{"compound": "ordered In₀.₁₂₅Ga₀.₈₇₅P₀.₈₇₅As₀.₁₂₅", "space_group": "Cm, No. 8", "method": "HSE03", "calculated largest gap near E_F [eV]": 1.995, "calculated energy separation between the highest filled and lowest empty states [eV]": 1.995}
{"compound": "chalcopyrite GaAgSe₂", "space_group": "I-42d, No. 122", "system": "bromine on the selenium site, substituted fraction x = 1/16", "method": "r2SCAN", "calculated largest gap near E_F [eV]": 0.733, "calculated energy separation between the highest filled and lowest empty states [eV]": 0.000, "experimental value": "undoped GaAgSe2 (I-42d): band gap 1.81 eV (298 K, direct)"}
{"compound": "Ga8As5Sb3", "space_group": "Pmm2", "method": "HSE06", "calculated largest gap near E_F [eV]": 0.669, "calculated energy separation between the highest filled and lowest empty states [eV]": 0.669}
{"compound": "RbKMg2Bi2", "space_group": "P4mm", "system": "neutral Mg vacancy, 24-atom cell", "method": "LC-ωPBE", "remark": "doubtful: the moment doesn't fit the electron count, so bands are partly filled on this k-mesh", "calculated largest gap near E_F [eV]": 0.490, "calculated energy separation between the highest filled and lowest empty states [eV]": 0.000, "net magnetic moment of the simulation cell (spin only) [μ_B]": 1, "maximum spin magnetic moment on a single atom [μ_B]": 0.262}
{"compound": "NiRb₂As₂", "space_group": "Cmcm, No. 63", "system": "neutral rubidium vacancy defect (16-fold site), 30 atoms per supercell", "method": "HSE06", "remark": "doubtful", "calculated largest gap near E_F [eV]": 1.371}
{"compound": "KAg2SbSe4", "space_group": "I-42m", "system": "neutral Se vacancy, 32-atom cell", "method": "CAM-B3LYP", "remark": "doubtful", "calculated largest gap near E_F [eV]": 3.571}
{"compound": "Sn₂HfS₂Se₄", "system": "neutral sulfur vacancy defect in a sheet, 27 atoms per supercell", "method": "LDA", "calculated largest gap near E_F [eV]": 0.489, "calculated energy separation between the highest filled and lowest empty states [eV]": 0.489}
{"compound": "NbZrNO₃", "space_group": "P2₁, No. 4", "system": "neutral oxygen vacancy defect (next to 1 Nb and 2 Zr), 24 atoms per supercell", "method": "r2SCAN0", "calculated largest gap near E_F [eV]": 2.542, "calculated energy separation between the highest filled and lowest empty states [eV]": 1.824}